{"compound": "tetragonal NbCd2SbO7", "space_group": "No. 91", "method": "r2SCAN", "magnetic moment [μB/atom]": 0.00}
{"compound": "NaTa3N4", "space_group": "P-3m1", "system": "(01-12) surface", "method": "r2SCAN", "workfunction [eV]": 3.63}
{"compound": "tetragonal InTlSe2", "space_group": "No. 122", "system": "(1 0 0)-oriented surface", "method": "r2SCAN+rVV10", "remark": "perhaps lowered by a distortion", "surface energy per unit area [J/m2]": 0.44}
{"compound": "hexagonal Ga2PdLa6", "space_group": "No. 189", "system": "(11-22)-oriented surface", "method": "r2SCAN", "surface energy per unit area [J/m2]": 0.90}
{"compound": "CsSnTe2", "space_group": "P-1", "method": "HSE06", "calculated bandgap energy [eV]": 1.51}
{"compound": "rhombohedral Al8Sc2Mg3Te8S10", "space_group": "No. 166", "system": "(0001)-oriented surface", "method": "HSE06, as a correction to r2SCAN+rVV10", "HSE06 ionization potential of the most stable surface [eV]": 7.81, "EA (HSE06) [eV]": 5.10}
{"compound": "BeGaAsTe", "space_group": "R3m", "system": "interstitial H", "method": "r2SCAN, against HSE06's band edges", "donor ionization energy ΔED from the conduction band edge [eV]": 0.68, "acceptor ionization energy [eV]": 0.99, "deepest defect transition level, from the nearer of the VBM and CBM [eV]": 0.68, "E_f(H_i⁺) at the VBM referenced to H2(g) [eV]": 1.17}
{"compound": "monoclinic AlGaCs2Se3S", "space_group": "No. 15", "method": "r2SCAN", "crystallographic density Dx [g/cm^3]": 4.20, "E_compound − E_competing phases [meV per atom]": 31, "atomisation energy per atom [eV/atom]": 3.59}
{"compound": "cubic BaKSb", "space_group": "No. 216", "method": "r2SCAN+rVV10", "magnetic moment [μB/atom]": 0.00}
{"compound": "KHg2I", "space_group": "Cmcm", "method": "r2SCAN+rVV10", "magnetic moment [μB/atom]": 0.00}
{"compound": "Ba2CuTa3O10", "space_group": "P4/mmm", "method": "r2SCAN", "K0 [GPa]": 146}
{"compound": "rhombohedral SnZnLiSbO6", "space_group": "No. 146", "method": "r2SCAN+rVV10", "K0 [GPa]": 173}
{"compound": "trigonal PbZnCaAs2", "space_group": "No. 164", "system": "(0001)-oriented surface", "method": "r2SCAN+rVV10", "surface energy per unit area [J/m2]": 0.20}
{"compound": "ScHfVAl3", "space_group": "R3m", "system": "(12-32) surface", "method": "r2SCAN", "surface energy per unit area [J/m2]": 1.92}
{"compound": "tetragonal ZnGeP2", "space_group": "No. 115", "observed": "ZnGeP2 (phase not stated): smallest direct gap = 2.46 eV (120 K, thermoreflectance)", "method": "HSE06", "calculated lowest direct bandgap [eV]": 1.12}
{"compound": "trigonal Ta15Hf6Na6N28", "space_group": "No. 147", "method": "r2SCAN", "crystallographic density Dx [g/cm^3]": 11.17, "E_compound − E_competing phases [meV per atom]": 159, "atomisation energy per atom [eV/atom]": 6.66, "Fermi-level density of states [per eV per atom]": 0.29}
{"compound": "hexagonal RuHf6Sb2", "space_group": "No. 189", "method": "r2SCAN", "K0 [GPa]": 133}
{"compound": "Pb3Ir3O11", "space_group": "Pn-3", "system": "no spin", "method": "r2SCAN", "mean atomic volume [Å³/atom]": 12.7}
{"compound": "cubic CuNi6Mn4Ge6", "space_group": "No. 229", "method": "r2SCAN", "E_f [eV/atom]": -0.22}
{"compound": "cubic InAuTh", "space_group": "No. 216", "method": "r2SCAN", "rigidity modulus [GPa]": 39, "tensile modulus [GPa]": 103}
{"compound": "orthorhombic TaO5As", "space_group": "No. 36", "system": "Va_O^0", "method": "r2SCAN", "net magnetic moment of the vacancy supercell relative to the pristine supercell [Bohr magnetons]": 0.00}
{"compound": "FeCo4ZnSi2", "space_group": "P4/mmm", "system": "(100) surface, slab: large", "method": "RPBE", "RPBE-calculated hydrogen adsorption energy ΔE_H* [eV]": -0.64}
{"compound": "hexagonal V4SiC3", "space_group": "No. 194", "system": "(10-11)-oriented surface", "method": "r2SCAN", "surface energy per unit area [J/m2]": 1.99}
{"compound": "Sc7InGa2S12", "space_group": "P-1", "method": "r2SCAN+rVV10", "crystallographic density Dx [g/cm^3]": 3.33, "E_compound − E_competing phases [meV per atom]": 62, "atomisation energy per atom [eV/atom]": 5.22}
{"compound": "cubic RuTiTe", "space_group": "No. 216", "system": "(1 1 0)-oriented surface", "method": "r2SCAN+rVV10", "ionization potential [eV]": 4.17}
{"compound": "HfZrSe4", "space_group": "P2/m", "method": "r2SCAN+rVV10", "sliding energy barrier [meV Å⁻²]": 2.63, "barrier height for layer gliding (at the higher-barrier gap where there are two) [meV Å⁻²]": 2.63}
{"compound": "monoclinic Pd25Cu6TlS14", "space_group": "No. 8", "system": "(0 0 1)-oriented surface", "method": "r2SCAN", "remark": "on the Pd side of (001), with the saddle 0.35 eV below the gas", "r2SCAN activation energy for H2 dissociation from the gas phase [eV]": 0}
{"compound": "trigonal TlZr7Hf3C9Sb", "space_group": "No. 156", "method": "PBEsol", "calculated bandgap energy [eV]": 0.00}
{"compound": "hexagonal Zr2Cu3NaO6", "space_group": "No. 193", "method": "HSE06", "calculated lowest direct bandgap [eV]": 3.60, "calculated E_gap with SO coupling [eV]": 3.57}
{"compound": "rhombohedral Pd4Rh3Ti6GeAs6", "space_group": "No. 146", "method": "r2SCAN", "E_f [eV/atom]": -0.80}
{"compound": "tetragonal Hf4KCsSb4ON", "space_group": "No. 123", "method": "r2SCAN", "rigidity modulus [GPa]": 28, "tensile modulus [GPa]": 69}
{"compound": "rhombohedral ZnLaSbO", "space_group": "No. 166", "method": "HSE06", "E_f [eV/atom]": -1.80}